DFT results

r²SCAN gives Ga6Ba (P4/mmm, no. 123) an average volume per atom of 22.2 Å³ per atom. mBJ gives ordered Mg0.75Zn0.25O (Pm-3m, no. 221) (at 10 GPa) a calculated bandgap of 4.50 eV. r²SCAN predicts that AlCuSTe (I212121, no. 24) has an average volume per atom of 22.6 Å³ per atom. GGA-PBEsol predicts that Ga2ZnGeN4 (Pm, no. 6) (remark: doubtful) has an εs of 10.9. vdW-DF3-opt1 predicts that AuScS2 (R-3m, no. 166) has an electron band mass of 0.36 m0. WC predicts that BeCsAs (C2/m, no. 12) has a formation energy of -0.44 eV/atom. HSE gives ordered Zn0.2Cd0.8Se (I-4, no. 82) an average volume per atom of 27.7 Å³ per atom. HSE predicts that Al2Bi2BaO7 (R32, no. 155) (+0.75% biaxial strain in the (0001) plane) has a lattice parameter a of 5.566 Å, a c-axis lattice parameter of 24.17 Å, a theoretical density of 5.542 g/cm³, a mean nearest-neighbour (NN) spacing of 1.893 Å, a minimum first-shell distance around Bi of 2.060 Å and a longest Bi bond length in the first coordination shell of 2.060 Å. HLE17 predicts that GaTi4Ge (P-6m2, no. 187) has a DOS near EF (about ±0.2 eV) of 0.975 states/eV per atom. GGA-PBEsol predicts that Na2CsAs (R3m, no. 160) has a formation energy of -0.34 eV/atom. r2SCAN+D3(BJ) predicts that Ru4Sr2Si2AsP (Amm2, no. 38) (-2% uniaxial strain along [010]) has a calculated bandgap of 0.00 eV. HSE predicts that NiAs-type CuSn (P63/mmc, no. 194) (+1% biaxial strain in the (0001) plane) has a DOS near EF (about ±0.2 eV) of 0.266 states/eV per atom, a mean magnitude of the group velocity on the Fermi surface of 13.40 10⁵ m/s, a ΔE vs. the undeformed cell of 2.154 meV per atom and an average in-plane stress (σxx + σyy)/2 (tensile > 0) of 1.794 GPa.